The (001) surface of Ni12Cu5Zn5InTe2 (space group P4/mmm) (no spin) was studied in r2SCAN, where its work function φ equals 3.7 eV. InPt(10-1) (space group C2/m, No. 12) was studied in r2SCAN, where its work function φ equals 4.6 eV. The (11-20) surface of LiHf2ZrRu2Ir3Al2Si (space group P3m1) was studied in r2SCAN, where its work function φ equals 3.7 eV. The (112) surface of ScPt5Si (space group P4/mmm) was studied in PBEsol, where its work function φ equals 5.2 eV. Pb3Mg3Sc2(10-10) (space group P63/mcm, No. 193) was studied in r2SCAN, where its work function φ equals 3.5 eV. Within r2SCAN, AlWTi2(110) (space group Fm-3m, No. 225) is found to have a work function φ of 4.5 eV. Within r2SCAN, Ga4TiSc(118) (space group I-4m2, No. 119) is found to have a work function φ of 4.2 eV. Within r2SCAN, the (0001) surface of Zr3C2Bi2 (space group R-3m) is found to have a work function φ of 4.2 eV. Within r2SCAN, ZnNi10V3(112) (space group C2/m, No. 12) (no spin) is found to have a work function φ of 5.0 eV. Within r2SCAN, Ir2RaP2(01-12) (space group P3221, No. 154) is found to have a work function φ of 3.5 eV. Within r²SCAN+rVV10, the (10-10) surface of Rh3SbTe2 (space group P63/mmc) is found to have a work function φ of 4.8 eV. Within r2SCAN, the (100) surface of Nb6CuTe (space group Pm-3) is found to have a work function φ of 3.8 eV.